Simulation summary

Crystal  Symmetry  observed  Theory  Remark  Result
trigonal Sc<sub>2</sub>MoO<sub>6</sub>  P-31m  -  DFT-HSE06  -  calculated minimum direct band gap 2.97 eV
monoclinic TlVO<sub>2</sub>F<sub>2</sub>  P2<sub>1</sub>  -  DFT-HSE06  -  calculated minimum direct band gap 2.84 eV; calculated E<sub>g</sub>^SOC 2.61 eV
tetragonal BaGa<sub>2</sub>Se<sub>4</sub>  I422  -  DFT-HSE06  -  calculated minimum direct band gap 3.11 eV
cotunnite-type CaCl2  Pnma  CaCl2 (Pnnm): band gap 10.5 eV (single crystal, XPS and quantum yield), density 2.16 g/cm³ (298 K)  DFT-HSE06  -  calculated minimum direct band gap 6.69 eV; D<sub>calc</sub> 2.56 g/cm^3; signed distance to the hull of all other phases (positive above) 73 meV per atom
tetragonal Mg<sub>6</sub>SbAsN<sub>2</sub>  P4/mmm  -  DFT-HSE06  -  calculated minimum direct band gap 1.82 eV; calculated E<sub>g</sub>^SOC 1.59 eV; D<sub>calc</sub> 3.94 g/cm^3; signed distance to the hull of all other phases (positive above) 4 meV per atom
hexagonal TlMgCl<sub>3</sub>  P6<sub>3</sub>/mmc  -  DFT-HSE06  -  calculated minimum direct band gap 5.53 eV; calculated E<sub>g</sub>^SOC 5.17 eV
InRhSe2Cl2  P2_1/m  -  DFT-HSE06  -  calculated minimum direct band gap 2.14 eV
rhombohedral Dy<sub>4</sub>Ge<sub>3</sub>Se<sub>3</sub>S<sub>9</sub>  R3c  -  DFT-r2SCAN  4f levels left out  calculated minimum direct band gap 2.14 eV
monoclinic AgCuHgI<sub>2</sub>Br<sub>2</sub>  C2  -  DFT-HSE06  -  calculated minimum direct band gap 1.74 eV
cubic SrCaNF  F-43m  -  DFT-HSE06  -  calculated minimum direct band gap 2.63 eV
cubic Zr<sub>3</sub>O<sub>4</sub>F<sub>4</sub>  P-43m  -  DFT-HSE06  -  calculated minimum direct band gap 5.76 eV
tetragonal LiTaO<sub>2</sub>F<sub>2</sub>  I-4m2  -  DFT-HSE06  -  calculated minimum direct band gap 5.06 eV